First-principles data

Fe₃As in #223 / r²SCAN / formation enthalpy -0.03 eV/atom